DFT results

Crystal	Space group	Theory	Remark	Result
PtTaSe5	Cmcm	r²SCAN+rVV10	-	CIELAB lightness 70; CIE a* 1; CIE 1976 b* coordinate 0.00; CIELAB chroma C* 1
Hf4CaS8	R-3m	r²SCAN	-	volume 23.1 A^3/atom
Bi2AuPr	P4/nmm	r²SCAN+rVV10	4f levels left out	calculated band gap with SOC 0.00 eV
In2Sc5Te2	Cmce	r²SCAN	-	shear modulus of elasticity 37.4 GPa; Young's modulus 95.0 GPa; negative ratio of transverse to axial strain 0.27; theoretical density 5.44 g cm⁻³; inverse volume compressibility 68.9 GPa; elastic anisotropy index Aᵁ 0.11
CsNiC2N2Cl	I4/mmm	r²SCAN	-	bulk modulus 36 GPa
C13H11BrN2O	P-1	r²SCAN+rVV10	-	E above hull 266 meV per atom; crystal binding energy relative to isolated atoms 5.05 eV per atom; theoretical density 1.75 g cm⁻³
Pt5Co4	I4/mmm	r²SCAN	-	bulk modulus 223 GPa
In3CuK2Se6	C2/c	r²SCAN+rVV10	-	⟨q_Bader⟩(K) 0.83 e; ⟨q_Bader⟩(Cu) 0.41 e; ⟨q_Bader⟩(In) 1.12 e; ⟨q_Bader⟩(Se) -0.90 e
Sr2LiSi3	Fddd	r²SCAN	-	C44 31.6 GPa; C55 32.4 GPa; C66 47.0 GPa
C24H38Si2	P-1	r²SCAN+rVV10	-	C11 21.7 GPa; C12 5.3 GPa; C13 6.4 GPa; C22 22.3 GPa; C23 9.9 GPa; C33 16.6 GPa
Ba2Al2Ge2P	C2/m	r²SCAN	-	ε″ (interband, 0.5 eV) 19; ε″ (interband, 0.75 eV) 8.5; ε″ (interband, 1 eV) 10; ε″ (interband, 1.25 eV) 6.2; ε″ (interband, 1.5 eV) 7.9; ε″ (interband, 2 eV) 9.9
Sn3RhLa2	Cm	r²SCAN	-	formation energy per atom -0.78 eV per atom
BaZnNpO5	C2/c	r²SCAN	-	Np spin moment magnitude (with SOC) 0.93 μB
lithium osmate (LiOsO3)	R-3c	r²SCAN shifted to the HSE06 gap	-	calculated absorption threshold measured from the band-gap energy 0.35 eV; direct-transition absorption onset at α = 10 × 10⁴ cm⁻¹ 2.02 eV; direct absorption coefficient at 589 nm 33 per μm; ideal solar cell efficiency for a 0.5 μm thick absorber with direct absorption only 18.0 %
PdPtGa	Pnma	r²SCAN	-	unscreened Drude ħω_p 4.65 eV; lowest of the three principal unscreened plasma energies 3.82 eV; negative of the ratio of the real to the imaginary part of the permittivity at 633 nm 0.39; absorptance averaged over the solar spectrum in the opaque limit 38 %; fraction of daylight transmitted by a 10-nm-thick film 25 %; energy width ΔE of the hyperbolic window 0.00 eV
Fr2SeCl4	I4/mmm	HSE	-	calculated smallest direct gap 3.50 eV; calculated band gap with SOC 3.47 eV; calculated smallest direct gap including spin–orbit coupling (SOC) 3.49 eV
CaFe2P2O8	C2/c	r²SCAN+U	-	EFG Vzz (Ca) 1.96 ×10²¹ V/m²; asymmetry parameter η of the Ca EFG tensor 0.80; modulus of the calcium nuclear quadrupole coupling e²Qq/h 1.93 MHz; highest pure quadrupole resonance frequency of calcium 0.386 MHz
Zn2PtBaP	I4mm	r²SCAN	-	Re εr at 633 nm wavelength 5.0; imaginary part of the dielectric function at 633 nm 11
TlZnNd	P63/mmc	r²SCAN	-	number of 6p electrons per thallium atom in filled states 2.8; DOS-weighted average of E − EF over occupied Tl 6p states -1.87 eV
GaNi2Er6	Immm	r²SCAN	-	ρλ product along the least favorable axis 37.9 ×10⁻¹⁶ Ω m²
Rb2Ga4O7	P-31m	r²SCAN	-	E above hull 30 meV per atom; crystal binding energy relative to isolated atoms 4.54 eV per atom; theoretical density 5.82 g cm⁻³
MgMnIn2Br6	P-1	HSE	-	max abs(m) in Mn atomic spheres 4.54 μB
TiTeSe4	Imma	r²SCAN+rVV10	-	volume 25.8 A^3/atom
LaAc2CuS5	Cmc21	r²SCAN	-	shortest Cu–S distance 2.31 Å; shortest La–S distance 2.80 Å; shortest Ac–S distance 3.03 Å